LDA predicts that the (11-20) surface of Ni6In2SnSb in P-6m2 (8.3 Å film) has a N(E) within ~0.2 eV of E_F of 0.674 states/eV per atom.

HSE06 predicts that a (100) slab of Fe-Ir-Pt compound FeIr2Pt in I-4m2, tetragonal (5.7 Å film) has a N(E) within ~0.2 eV of E_F of 0.556 states/eV per atom, a spin polarisation near the Fermi level of -25.10 % and a largest local magnetic moment (spin contribution) of 3.684 Bohr magnetons.

rVV10 gives a Te atom occupying a S lattice site (TeS) (site 2 of 2) in TaS2 (tantalum sulfide) in R-3m, rhombohedral (1 in 16) a N(E) within ~0.4 eV of E_F of 0.489 states/eV per atom.

SevenNet-l3i5 (machine-learned potential) gives a Ni atom occupying a Zn lattice site (NiZn) (9-fold site) in Y-Pt-Zn compound Y2PtZn5 in P21/m, monoclinic (1 in 20) an energy of substitution of -0.07 eV.

r2SCAN predicts that a neutral Rh vacancy (site 3 of 3) in Mo2IrRh5 in Amm2 (32-atom cell) has an average outward movement of the atoms coordinating the defect site of -0.044 angstrom and a greatest distance moved by any host atom of 0.074 angstrom.

HSE06 predicts that a film with its surfaces parallel to the (110) planes of Ta-Ni-Ga compound TaNiGa (about 12 Å thick) has a work function of 4.37 eV.

HSE06 predicts that a neutral vacant Pd site (VPd) (13-fold site) in Pd8Si2S in P-1, triclinic (33-atom cell) has a N(E) within ~0.4 eV of E_F of 0.301 states/eV per atom.

r²SCAN+SOC predicts that a Pb atom occupying an Al lattice site (PbAl) in Hf-Zr-Al compound Hf2ZrAl in P4/mmm, tetragonal (1 in 8) has an energy of substitution of 0.63 eV.

r2SCAN predicts that neutral In on the Pt site (InPt) (site 2 of 3) in Y-Pt-In-Ga compound Y2Pt4InGa3 in P-4m2, tetragonal (30-atom cell) has a N(E) within ~0.4 eV of E_F of 0.499 states/eV per atom.

r2SCAN predicts that a Fe atom occupying a Pd lattice site (FePd) (site 3 of 3) in Y-Pd-Cu compound Y3Pd2Cu in P-3m1, trigonal (1 in 12) has an energy of substitution of 2.36 eV.

r2SCAN predicts that Mn2ZnC (manganese zinc carbide) in R-3m, rhombohedral has a lattice parameter a of 2.856 angstrom and a unit-cell parameter c of 19.16 angstrom.

r2SCAN predicts that a (110) slab of Pd-Ag-Al compound Pd2Ag2Al in I4/mmm, tetragonal (8.2 Å film) (remark: doubtful) has a N(E) within ~0.2 eV of E_F of 0.254 states/eV per atom.